First-principles data

crystal & case & theory & remark & result \\
\hline
a-HfO₂ with an OH site density of 6.7 sites/nm² & reaction EtI → I* + C2H5* (EtI = iodoethane), 1.19 nm² cell, gas at 10 Pa & transition-state theory on HSE06-D3(BJ)//r²SCAN+rVV10 & r2SCAN+rVV10 missed its lab check on sticking probabilities; one patch of a glass that a learned potential made; the product can fall back, so it assumes a further step that takes 1 s; with estimated vibrations & log10(r_net / s⁻¹) per site at 150 °C, competing reactions neglected -3.3; log10(r_net / s⁻¹) per site at 250 °C, competing reactions neglected -2.5; log10(r_net / s⁻¹) per site at 350 °C, competing reactions neglected -2.0; log10(r_net / s⁻¹) per site at 450 °C, competing reactions neglected -2.0 \\
NH₂NH* dissociation to NH₂N* + H* at the (321) surface of molybdenum & - & optB88-vdW//rev-vdW-DF2 & not checked against measurements & ΔE_rxn (species adsorbed separately) -0.63 eV \\